DFT results

formula & system & method & remark & result \\
\hline
Si(110) with a monolayer of H (one on each outermost Si atom) & etch step H2O2(g) → H2O (near the surface, with no covalent bond to it) + O (on the site's own Si and its neighbour H), with the surface's Si-H parted (the first reaction of H2O2 near the Si-Si back bond of (*Si)(*SiH)2SiH), 1.25 nm² cell & transition-state theory on HSE06-D3(BJ)//r2SCAN+rVV10 & r2SCAN+rVV10 missed its lab check on barriers; another bond may react more easily & common logarithm of the rate in s⁻¹ per empty site for crossing the barrier from the gas at 1 Torr and 25 °C -13.8; common logarithm of the rate in s⁻¹ per empty site for crossing the barrier from the gas at 1 Torr and 250 °C -6.6; common logarithm of the rate in s⁻¹ per empty site for crossing the barrier from the gas at 1 Torr and 600 °C -2.5; log₁₀ of the surface reaction rate constant k (s⁻¹) from the adsorbed state at 25 °C -7.3; log₁₀ of the surface reaction rate constant k (s⁻¹) from the adsorbed state at 250 °C 0.9 \\
α-cristobalite SiO2(101) surface with 4.9 single silanol groups/nm² & reaction O-B(OEt)2* + H2O → O-B(OH)(OEt)* + EtOH (co-reactant's ligand exchange; following O-H* + B(OEt)3 → O-B(OEt)2* + EtOH; the grafted B is bonded to one O of the surface), 1.63 nm² cell & transition-state theory on r2SCAN+rVV10 & this method missed its lab check on barriers; the products lie above the transition state & log_10 r for barrier crossing from the gas phase (r in s⁻¹ per unoccupied site, p = 1 Torr, T = 100 °C) 1.7; log_10 r for barrier crossing from the gas phase (r in s⁻¹ per unoccupied site, p = 1 Torr, T = 200 °C) 1.5; log_10 r for barrier crossing from the gas phase (r in s⁻¹ per unoccupied site, p = 1 Torr, T = 300 °C) 1.3; log_10 r for barrier crossing from the gas phase (r in s⁻¹ per unoccupied site, p = 1 Torr, T = 400 °C) 1.2; log10 k for the surface reaction of the adsorbed reactant (k in s⁻¹, 100 °C) 4.1; log10 k for the surface reaction of the adsorbed reactant (k in s⁻¹, 200 °C) 5.7 \\
H-covered Ge(001)-2×1 & reaction Si3H8(g) + H* → Si2H5* + SiH4(g) (exchange with a surface group; the molecule's Si atom gives one of its own H atoms to the leaving group, and takes the surface's) at a surface Ge atom, 2.56 nm² cell & transition-state theory on rev-vdW-DF2//r2SCAN+rVV10 & not checked against measurements & lg(r/s⁻¹) per free surface site, gas → TS, 1 Torr, 300 °C -9.9; lg(r/s⁻¹) per free surface site, gas → TS, 1 Torr, 400 °C -8.2; lg(r/s⁻¹) per free surface site, gas → TS, 1 Torr, 500 °C -6.9; log10 k (s⁻¹) for barrier crossing from the adsorbed state, 300 °C -1.2; log10 k (s⁻¹) for barrier crossing from the adsorbed state, 400 °C 0.9; log10 k (s⁻¹) for barrier crossing from the adsorbed state, 500 °C 2.5 \\